DFT results

SrZn2GeSi (I4mm) by PBEsol -> ρλ along the c-axis 36.63 10⁻¹⁶ Ω m²
AgCu5 (R32, no. 155), same cell size and shape as RhCu5 by r2SCAN -> ρλ along the c-axis 8.500 10⁻¹⁶ Ω m²
CaLa2RuY (P4/mmm, no. 123) by r2SCAN -> ρλ along the c-axis 19.20 10⁻¹⁶ Ω m²
Zn2Ga2Sn (P-3m1), on the lattice of Au2Ga2Sn by r2SCAN -> ρλ along the c-axis 6.232 10⁻¹⁶ Ω m²
Au2MgSnSr (I-4m2, no. 119), same cell size and shape as SrAu2ZnSn by r2SCAN -> ρλ along the c-axis 17.10 10⁻¹⁶ Ω m²
AgInZn (P4/nmm, no. 129), same cell size and shape as AuAgIn by PBEsol -> ρλ along the c-axis 16.41 10⁻¹⁶ Ω m²
LaZrNi2Ge2 (P-3m1) by r2SCAN -> ρλ along the c-axis 17.77 10⁻¹⁶ Ω m²
AuTi2V (P4/mmm, no. 123) by r2SCAN -> ρλ along the c-axis 11.78 10⁻¹⁶ Ω m²